DFT results

Crystal, Space group, Case, Functional, Remark, Result
NiIrSn3, #62, (100)-oriented surface, RPBE, -, E_ads(H) from RPBE -0.14 eV
Mn2FeAlC, P4/mmm, (001) surface, RPBE, -, E_ads(H) from RPBE -0.27 eV
Mn3SnBi, #166, "(0001)-oriented surface, slab: large", RPBE, -, E_ads(H) from RPBE -0.47 eV; E_ads(Cl) from RPBE -1.34 eV; ΔE_H* − ΔE_Cl* (RPBE) 0.87 eV
Pd4Pt4Bi, #139, (301)-oriented surface, RPBE, -, E_ads(H) from RPBE -0.55 eV; adsorption energy of CO calculated with the RPBE functional -1.68 eV; DFT-RPBE adsorption energy of atomic hydrogen minus that of CO 1.13 eV
Heusler LiPd2Si, -, "(110)-oriented surface, slab: large", RPBE, -, E_ads(H) from RPBE -0.33 eV; adsorption energy of CO calculated with the RPBE functional -0.83 eV; DFT-RPBE adsorption energy of atomic hydrogen minus that of CO 0.50 eV
CoNi4Cu11, #160, "(0001)-oriented surface, slab: large", RPBE, -, E_ads(H) from RPBE -0.20 eV; E_ads(S) from RPBE -0.96 eV; ΔE_H* − ΔE_S* (RPBE) 0.76 eV
CoSe2, #60, "(111)-oriented surface, slab: large", RPBE, -, E_ads(H) from RPBE -0.04 eV
Ni5Pt3, #65, (221)-oriented surface, RPBE, -, E_ads(H) from RPBE -0.38 eV; E_ads(O) from RPBE 0.41 eV; ΔE_H* − ΔE_O* (RPBE) -0.80 eV
W5TcAs12, #1, (001)-oriented surface, RPBE, -, E_ads(H) from RPBE -0.09 eV; adsorption energy of OH calculated with the RPBE functional 0.28 eV; DFT-RPBE adsorption energy of atomic hydrogen minus that of OH -0.37 eV
Ni2Si3, #194, "(0001)-oriented surface, slab: large", RPBE, -, E_ads(H) from RPBE -0.24 eV; adsorption energy of CO calculated with the RPBE functional -0.35 eV; DFT-RPBE adsorption energy of atomic hydrogen minus that of CO 0.10 eV
Hf2Zr2O, #123, (100)-oriented surface, RPBE, -, E_ads(H) from RPBE -0.73 eV
ordered RhIn0.5Al0.5, #123, (001)-oriented surface, RPBE, -, E_ads(H) from RPBE -0.21 eV
Ti7B4O3, #71, "(001)-oriented surface, slab: large", RPBE, -, E_ads(H) from RPBE 0.15 eV
ordered NiGa0.5Al0.5, #225, (110)-oriented surface, RPBE, -, E_ads(H) from RPBE -0.16 eV; adsorption energy of CH3 calculated with the RPBE functional 1.01 eV; DFT-RPBE adsorption energy of atomic hydrogen minus that of CH3 -1.17 eV
Cu3SbTe4, I-42m, "(102) surface, slab: large", RPBE, relaxed again to a volume 9% larger than its try's, E_ads(H) from RPBE 0.07 eV; adsorption energy of CO calculated with the RPBE functional -0.52 eV; DFT-RPBE adsorption energy of atomic hydrogen minus that of CO 0.59 eV
Ti4WGe5Sb5, P4/n, (001) surface, RPBE, -, E_ads(H) from RPBE 0.12 eV; adsorption energy of OH calculated with the RPBE functional 0.33 eV; DFT-RPBE adsorption energy of atomic hydrogen minus that of OH -0.21 eV